- MgHfAsP (P2/m): optB88-vdW density of states within about 0.4 eV of the Fermi level 0.180 states/eV per atom
- B5N3AsP (Amm2): HSE06 hybrid DFT density of states within about 0.4 eV of the Fermi level 0.097 states/eV per atom